First-principles data

Calculations on the reaction MoF6* → MoF5* + F* on Si-terminated tetragonal MoSi2(112) with RPBE//rev-vdW-DF2 (remark: this method puts whole depositions too far uphill) yield a Δ_rE for separately adsorbed species of -0.88 eV.

With DFT (r2SCAN), we obtain for an O atom (bonded to 3 Ga; 2.70 Å from the defect) at interstitial H (charge -1; as a hydroxyl; nearest metals Ga at 2.4 Å, Ga at 2.7 Å, Ga at 2.8 Å, Ga at 2.9 Å and Ga at 3.1 Å) in am-Ga₂O₃ (remark: not checked against measurements; a learned potential made the glass; metals trap two of the electrons, and in HSE06 such forms are almost never as stable as charge +1; without the cell's charged background, about 0.2 eV higher per unit of positive charge; with the core hole its sign may differ) an O 1s XPS binding energy shift (initial-state approximation) referenced to the mean of all O sites in the defect-free film of 0.23 eV and an O 1s binding energy shift without final-state effects, relative to the same atom in the absence of the defect of -0.07 eV.

Calculations on an N atom (bonded to 2 H and N, and to Si of the surface) of intact adsorbed N2H4 on dried amorphous SiO2, with strained, exposed Si and 1.4 free OH per nm² (coverage 0.69 per nm²) with HSE06 ΔSCF on r²SCAN+rVV10 geometries (remark: not checked against measurements; one small patch, and a learned potential made the glass; the surface is metastable, as it has a lower form) yield a N 1s CLS vs. the N site with 2 H and one N as bonded neighbors in gas-phase N₂H₄ of 2.54 eV.

Calculations on gaseous SiF3(OAc) (name: (acetato)trifluorosilane) with binary-encounter-Bethe (BEB) theory on Hartree-Fock orbitals with an ωB97M-V threshold (remark: not checked against measurements) yield a 12 eV total electron ionisation (EI) cross-section of 0.0398 Å², a 15 eV total electron ionisation (EI) cross-section of 0.270 Å², a 20 eV total electron ionisation (EI) cross-section of 1.35 Å², a 30 eV total electron ionisation (EI) cross-section of 4.80 Å², a 50 eV total electron ionisation (EI) cross-section of 8.67 Å² and a 70 eV total electron ionisation (EI) cross-section of 10.3 Å².

Calculations on interstitial vanadium inside the layer in free-standing monolayer 2H-MoSe2 with hybrid DFT (HSE06) (remark: not checked against measurements) yield a binding energy of the free neutral atom to the sheet (positive if bound) of 1.22 eV.

With HSE06 on r²SCAN geometries, we obtain for an O atom (bonded to 1 In, 1 Ga and 1 Zn; 3.92 Å from the defect) at an O vacancy holding two H (charge 0; as two H on metals; the missing O was bonded to 1 Ga and 2 Zn; nearest metals Zn at 1.5 Å, Zn at 2.7 Å, Zn at 2.8 Å, Zn at 3.5 Å and Ga at 3.5 Å) in amorphous InGaZnO4 (remark: such values missed their lab check; a learned potential made the glass; the structure isn't a minimum in HSE06; includes a lasting rearrangement of the glass) an electric quadrupole coupling constant C_Q of the O-17 nucleus of 5.34 MHz.

Calculations on Na in an interstitial position in Si-I (at the chemical-potential limit giving the lowest formation energy, Δμ(Na) = -0.14 eV (elemental reference)) with r²SCAN with HSE06 band edges + a hydrogenic model with r²SCAN's band mass (remark: a lower state may be missing; not checked against measurements) yield a formation energy E_f of the defect with charge 0 for a Fermi level at the top of the valence band of 2.21 eV.

With DFT (r2SCAN), we obtain for a substitutional Pd impurity at the Hf site in m-HfO₂ (M_tot = 1 μ_B at q = +1, M_tot = 0 μ_B at q = 0) (remark: one charge would lose its carrier to a band; such values missed their lab check) an energy of the effective phonon mode at charge +1, 1D configuration coordinate for the +1/0 transition of 19 meV, an E(q = 0, R_eq of q = +1) − E(q = 0, R_eq of q = 0) of 0.73 eV, a S_HR in charge state 0, from the geometry of charge state +1 of 19, an energy of the effective phonon mode at charge 0, 1D configuration coordinate for the +1/0 transition of 28 meV and a free-to-bound emission linewidth at 0 K (electron capture in charge state +1) of 0.47 eV.

Calculations on rutile TiO2 with 2 In for Ti and 1 W for Ti in 8 formula units (lowest arrangement found, stress-free, space group Imm2, the ideal rutile cell's axes a ≤ b) with r²SCAN+rVV10 (remark: not checked against measurements; undoped rutile TiO2 comes out much too soft; includes local shifts around the defects) yield an average polar displacement of Ti along a of 0.042 Å, a site-averaged Ti polar displacement δ_b of 0.042 Å and an average Ti polar off-centering along c of 0.000 Å.

With ωB97M-V/SMD//B3LYP-D4, we obtain for the aqueous cleavage of the Si-O bond of Si(OPO(OH)2)(OSiH3)2-OSiH3 (a cluster model of SiO2) by acid hydrolysis with H3O⁺ (3 further explicit waters, etchant at 1 mol/L, associative path) (remark: this method missed its lab check; the change with temperature is unreliable; probably too high, as the hydronium must stay beside the bond) a Gibbs free energy barrier at 80 °C (largest rise from the reactants or any preceding minimum) of 81.0 kJ/mol, a log10 k (Eyring, per bond, k in s⁻¹, 80 °C, 1 M etchant) of 0.9, a Gibbs free energy barrier at 160 °C (largest rise from the reactants or any preceding minimum) of 100.4 kJ/mol and a log10 k (Eyring, per bond, k in s⁻¹, 160 °C, 1 M etchant) of 0.9.

Calculations on an O atom (bonded to 4 In; 3.19 Å from the defect) at an O vacancy holding one H (charge -1; as H on metal; the missing O was bonded to 3 In; nearest metals In at 1.5 Å, In at 2.1 Å, In at 2.4 Å, Zn at 2.4 Å and In at 3.6 Å) in amorphous In-Zn oxide (In:Zn = 2:1) with HSE06 on r²SCAN geometries (remark: such values missed their lab check; a learned potential made the glass; it may ionize in a larger cell; metals trap two of the electrons, and in HSE06 such forms are almost never as stable as charge +1; includes a lasting rearrangement of the glass) yield an electric quadrupole coupling constant C_Q of the O-17 nucleus of -1.84 MHz.

With rev-vdW-DF2, we obtain for the V_W–H_ad complex (V = vanadium) in free-standing ML 2H-WSe₂ (remark: the same atoms are lower as another defect; not checked against measurements) a formation energy when neutral (from bcc V, H2 gas and bcc W) of 0.39 eV.